AM05 gives Co2ZrSi2 (I4/mmm) a computed energy band gap of 0.00 eV.

rev-vdW-DF2 predicts that Cu$_{8}$O$_{2}$SeS (F$\bar{4}$3m, #216) (under biaxial strain of -2% in the (001) plane) has a hole effective mass (harmonic mean over directions) of 0.369 mₑ.